{"compound": "amorphous Ge₃₄Si₁₀Te₁₆.₈Se₃₉.₂", "method": "HSE", "remark": "a learned potential made the glass", "calculated bandgap without tail states [eV]": 1.785}
{"compound": "amorphous As21Sb13Ge6S60", "method": "HSE", "remark": "a learned potential made the glass", "calculated bandgap without tail states [eV]": 2.643}
{"compound": "amorphous Ge₂₀Si₁₄Te₃₈.₃S₂₇.₇", "method": "HSE", "remark": "a learned potential made the glass", "calculated bandgap without tail states [eV]": 1.722}
{"compound": "amorphous Si20Se61.6Te18.4", "method": "HSE", "remark": "a learned potential made the glass", "calculated bandgap without tail states [eV]": 2.152}
{"compound": "amorphous Ge₂₀As₃₈Se₅.₉S₃₆.₁", "method": "HSE", "remark": "a learned potential made the glass", "calculated bandgap without tail states [eV]": 2.098}
{"compound": "amorphous Ge₃₁As₉Se₆₀", "method": "r2SCAN+D3", "remark": "a learned potential made the glass", "calculated bandgap without tail states [eV]": 1.633}
{"compound": "amorphous Ge₉Si₁₈S₇₃", "method": "HSE", "remark": "a learned potential made the glass", "calculated bandgap without tail states [eV]": 3.583}
{"compound": "amorphous Ge16Ga10Te74", "method": "r2SCAN+D3", "remark": "a learned potential made the glass", "calculated bandgap without tail states [eV]": 0.893}
{"compound": "amorphous Ge38Sb21Se41", "method": "HSE", "remark": "a learned potential made the glass", "calculated bandgap without tail states [eV]": 1.519}
{"compound": "amorphous Ga₁₄Ge₇Si₁₉Se₆₀", "method": "r2SCAN+D3", "remark": "a learned potential made the glass", "calculated bandgap without tail states [eV]": 2.073}
{"compound": "amorphous Ga₇Ge₃₃Si₁₈Se₄₂", "method": "HSE", "remark": "a learned potential made the glass", "calculated bandgap without tail states [eV]": 1.873}
{"compound": "amorphous Ga₈Ge₁₃Te₄₁.₁Se₃₇.₉", "method": "HSE", "remark": "a learned potential made the glass", "calculated bandgap without tail states [eV]": 1.589}
{"compound": "amorphous Ge₃₀Si₁₀Se₁₁.₄S₄₈.₆", "method": "HSE", "remark": "a learned potential made the glass", "calculated bandgap without tail states [eV]": 2.661}
{"compound": "amorphous Ge₂₁Si₁₃Sb₂₄Te₄₂", "method": "r2SCAN+D3", "remark": "a learned potential made the glass", "calculated bandgap without tail states [eV]": 1.080}
{"compound": "amorphous Ge40Sb11S49", "method": "HSE", "remark": "a learned potential made the glass", "calculated bandgap without tail states [eV]": 2.008}
{"compound": "amorphous Si18Sb17Ge10Se39S15.9", "method": "HSE", "remark": "a learned potential made the glass", "calculated bandgap without tail states [eV]": 2.183}
{"compound": "amorphous Ge₂₇Se₇₃", "method": "HSE", "remark": "a learned potential made the glass", "calculated bandgap without tail states [eV]": 2.354}
{"compound": "amorphous Ga₈Ge₁₅Te₇₇", "method": "r2SCAN+D3", "remark": "a learned potential made the glass", "calculated bandgap without tail states [eV]": 0.887}
{"compound": "amorphous Ge₈Si₁₄As₃₁Se₄₇", "method": "HSE", "remark": "a learned potential made the glass", "calculated bandgap without tail states [eV]": 2.290}
{"compound": "amorphous Ge₃₂Si₇Se₆₁", "method": "HSE", "remark": "a learned potential made the glass", "calculated bandgap without tail states [eV]": 2.151}
{"compound": "amorphous Ga₁₂Ge₇Te₈₁", "method": "HSE", "remark": "a learned potential made the glass", "calculated bandgap without tail states [eV]": 1.168}
{"compound": "amorphous Ge₃₂Si₉Sb₉Se₃₂S₁₈", "method": "HSE", "remark": "a learned potential made the glass", "calculated bandgap without tail states [eV]": 1.884}
{"compound": "amorphous Ge38Si16S29.4Te16.6", "method": "HSE", "remark": "a learned potential made the glass", "calculated bandgap without tail states [eV]": 1.649}
{"compound": "amorphous As30Sb20Se26.5Te23.5", "method": "HSE", "remark": "a learned potential made the glass", "calculated bandgap without tail states [eV]": 1.581}
{"compound": "amorphous Ge₂₂Si₁₀S₆₈", "method": "HSE", "remark": "a learned potential made the glass", "calculated bandgap without tail states [eV]": 3.153}
{"compound": "amorphous As₅₁Sb₉S₄₀", "method": "HSE", "remark": "a learned potential made the glass", "calculated bandgap without tail states [eV]": 2.169}
{"compound": "amorphous Ge19Sb13Si9Se59", "method": "HSE", "remark": "a learned potential made the glass", "calculated bandgap without tail states [eV]": 2.220}
{"compound": "amorphous Ge₁₂As₂₉Se₂₀.₁S₃₈.₉", "method": "HSE", "remark": "a learned potential made the glass", "calculated bandgap without tail states [eV]": 2.518}
{"compound": "amorphous Ga₁₃Ge₃₇Se₄₁.₅S₈.₅", "method": "HSE", "remark": "a learned potential made the glass", "calculated bandgap without tail states [eV]": 1.928}
{"compound": "amorphous Ge₃₁Si₂₀Se₈.₈S₄₀.₂", "method": "HSE", "remark": "a learned potential made the glass", "calculated bandgap without tail states [eV]": 2.206}
{"compound": "amorphous Ge₁₄Si₁₁As₁₆Se₅₉", "method": "r2SCAN+D3", "remark": "a learned potential made the glass", "calculated bandgap without tail states [eV]": 1.813}